{"formula": "La2O2S", "sg": "#164", "case": "temperature: 300, mass of: S, mass: 244.0", "xc": "Boltzmann equation in PET-MAD, on a structure that the potential relaxed and DFT didn't, with S's mass set to 244", "coherence fraction κ_C/κ_L at 300 K (MLIP, BTE, one element's mass changed) [%]": 1.38, "MLP-BTE ratio of four-phonon to total scattering for heat-conducting modes at T = 300 K, with the mass of one atomic species altered [%]": 5.5, "Λ_50 at 300 K (phonon BTE, MLIP, mass of one element changed) [nm]": 37.2, "lattice thermal conductivity along the a axis at 300 K from the Boltzmann transport equation using a machine learning interatomic potential, with the mass of one element altered [W/(m·K)]": 6.43, "κ_L along b at 300 K (BTE, MLIP, one element's mass modified) [W/(m·K)]": 6.43, "MLIP-based κ_ph parallel to c at 300 K from the Peierls–Boltzmann equation, with one element assigned a different atomic mass [W/(m·K)]": 5.50}
{"formula": "La2SO6", "sg": "#15", "case": "temperature: 300, mass of: La, mass: 209.0", "xc": "Boltzmann equation in PET-MAD, on a structure that the potential relaxed and DFT didn't, with La's mass set to 209", "coherence fraction κ_C/κ_L at 300 K (MLIP, BTE, one element's mass changed) [%]": 10.00, "MLP-BTE ratio of four-phonon to total scattering for heat-conducting modes at T = 300 K, with the mass of one atomic species altered [%]": 9.0, "Λ_50 at 300 K (phonon BTE, MLIP, mass of one element changed) [nm]": 9.3, "lattice thermal conductivity along the a axis at 300 K from the Boltzmann transport equation using a machine learning interatomic potential, with the mass of one element altered [W/(m·K)]": 2.00, "κ_L along b at 300 K (BTE, MLIP, one element's mass modified) [W/(m·K)]": 3.50, "MLIP-based κ_ph parallel to c at 300 K from the Peierls–Boltzmann equation, with one element assigned a different atomic mass [W/(m·K)]": 3.39}
{"formula": "ZnNa2SiO4", "sg": "#7", "case": "temperature: 300, mass of: Na, mass: 107.9", "xc": "Boltzmann equation in PET-MAD, on a structure that the potential relaxed and DFT didn't, with Na's mass set to 107.9", "coherence fraction κ_C/κ_L at 300 K (MLIP, BTE, one element's mass changed) [%]": 6.47, "MLP-BTE ratio of four-phonon to total scattering for heat-conducting modes at T = 300 K, with the mass of one atomic species altered [%]": 9.5, "Λ_50 at 300 K (phonon BTE, MLIP, mass of one element changed) [nm]": 60.1, "lattice thermal conductivity along the a axis at 300 K from the Boltzmann transport equation using a machine learning interatomic potential, with the mass of one element altered [W/(m·K)]": 2.66, "κ_L along b at 300 K (BTE, MLIP, one element's mass modified) [W/(m·K)]": 2.53, "MLIP-based κ_ph parallel to c at 300 K from the Peierls–Boltzmann equation, with one element assigned a different atomic mass [W/(m·K)]": 3.71}